Calculated properties

1. amorphous In-Ga oxide (In:Ga = 2:1), O atom (bonded to 3 In and 1 Ga; 3.81 Å from the defect) at interstitial H (charge -1; as a hydroxyl; nearest metals In at 2.5 Å, Ga at 2.7 Å, In at 2.8 Å, In at 2.8 Å and Ga at 2.9 Å): DFT-r2SCAN (remark: not checked against measurements; a learned potential made the glass; it may ionize in a larger cell; metals trap two of the electrons, and in HSE06 such forms are almost never as stable as charge +1; includes a lasting rearrangement of the glass; without the cell's charged background, about 0.2 eV higher per unit of positive charge; with the core hole its sign may differ) initial-state oxygen 1s core-electron binding energy minus its mean value in the film without defects 0.29 eV, defect-induced initial-state shift in the O 1s binding energy of the same atom 0.10 eV
2. amorphous 1:3:6 indium-gallium-zinc oxide, O atom (bonded to 1 Ga and 2 Zn; to 1 In, 1 Ga and 1 Zn without the defect; 1.70 Å from the defect) at an O vacancy (charge +2; the missing O was bonded to 1 Ga and 3 Zn; nearest metals Zn at 2.0 Å, Zn at 2.1 Å, Zn at 2.1 Å, Ga at 2.5 Å and Zn at 3.2 Å): DFT-r2SCAN (remark: not checked against measurements; a learned potential made the glass; without the cell's charged background, about 0.2 eV higher per unit of positive charge; with the core hole its sign may differ) initial-state oxygen 1s core-electron binding energy minus its mean value in the film without defects 0.10 eV, defect-induced initial-state shift in the O 1s binding energy of the same atom 0.42 eV
3. amorphous Ga₂O₃, O atom (bonded to 3 Ga; 3.20 Å from the defect) at interstitial H (charge -1; as H on metal; nearest metals Ga at 1.5 Å, Ga at 2.5 Å, Ga at 2.8 Å, Ga at 3.0 Å and Ga at 3.2 Å): DFT-r2SCAN (remark: not checked against measurements; a learned potential made the glass; usually not the lowest form at this charge; includes a lasting rearrangement of the glass; without the cell's charged background, about 0.2 eV higher per unit of positive charge; with the core hole its sign may differ) initial-state oxygen 1s core-electron binding energy minus its mean value in the film without defects 0.30 eV, defect-induced initial-state shift in the O 1s binding energy of the same atom -0.01 eV
4. amorphous 3:1:1 indium-gallium-zinc oxide, O atom (bonded to 1 In and 2 Ga; to 2 In and 2 Ga without the defect; 3.00 Å from the defect) at interstitial H (charge -1; as H on metal; nearest metals Zn at 1.6 Å, Ga at 1.8 Å, In at 3.1 Å, In at 3.3 Å and In at 3.3 Å): DFT-r2SCAN (remark: not checked against measurements; a learned potential made the glass; usually not the lowest form at this charge; without the cell's charged background, about 0.2 eV higher per unit of positive charge; with the core hole its sign may differ) initial-state oxygen 1s core-electron binding energy minus its mean value in the film without defects 0.28 eV, defect-induced initial-state shift in the O 1s binding energy of the same atom -0.33 eV
5. amorphous GaZnO_x (Ga/Zn = 1/1), O atom (bonded to 2 Ga and 1 Zn; 3.39 Å from the defect) at interstitial H (charge +1; as a hydroxyl; nearest metals Ga at 2.4 Å, Zn at 2.4 Å, Ga at 3.0 Å, Zn at 3.1 Å and Zn at 3.5 Å): DFT-r2SCAN (remark: not checked against measurements; a learned potential made the glass; without the cell's charged background, about 0.2 eV higher per unit of positive charge; with the core hole its sign may differ) initial-state oxygen 1s core-electron binding energy minus its mean value in the film without defects 0.24 eV, defect-induced initial-state shift in the O 1s binding energy of the same atom 0.11 eV
6. amorphous InGaO_x (In/Ga = 1/1), O atom (bonded to 2 In and 2 Ga; to 1 In and 2 Ga without the defect; 3.49 Å from the defect) at an O vacancy (charge 0; the missing O was bonded to 1 In and 2 Ga; nearest metals In at 1.3 Å, Ga at 1.6 Å, In at 3.5 Å, Ga at 3.5 Å and Ga at 3.5 Å): DFT-r2SCAN (remark: not checked against measurements; a learned potential made the glass; includes a lasting rearrangement of the glass; with the core hole its sign may differ) initial-state oxygen 1s core-electron binding energy minus its mean value in the film without defects -0.13 eV, defect-induced initial-state shift in the O 1s binding energy of the same atom -0.15 eV
7. amorphous GaZnO_x (Ga/Zn = 2/1), O atom (bonded to 2 Ga and 1 Zn; 2.66 Å from the defect) at an O vacancy with one H 3.6 Å away (charge -1; as H on metal; the missing O was bonded to 2 Ga and 1 Zn; the metals nearest to the vacant site are Ga at 1.5 Å, Ga at 1.6 Å, Zn at 2.1 Å, Ga at 3.2 Å and Ga at 3.2 Å): DFT-r2SCAN (remark: not checked against measurements; a learned potential made the glass; metals trap two of the electrons; includes a lasting rearrangement of the glass; without the cell's charged background, about 0.2 eV higher per unit of positive charge; with the core hole its sign may differ) initial-state oxygen 1s core-electron binding energy minus its mean value in the film without defects -0.50 eV, defect-induced initial-state shift in the O 1s binding energy of the same atom 0.03 eV
8. reduced-density amorphous InGaZnO₄ (ρ = 5.53 g cm⁻³), O atom (bonded to 1 In and 2 Ga; 3.71 Å from the defect) at interstitial H (charge +1; as a hydroxyl; nearest metals In at 2.5 Å, In at 2.6 Å, Ga at 2.9 Å, In at 3.2 Å and In at 3.5 Å): DFT-r2SCAN (remark: not checked against measurements; a learned potential made the glass; without the cell's charged background, about 0.2 eV higher per unit of positive charge; with the core hole its sign may differ) initial-state oxygen 1s core-electron binding energy minus its mean value in the film without defects 0.36 eV, defect-induced initial-state shift in the O 1s binding energy of the same atom -0.04 eV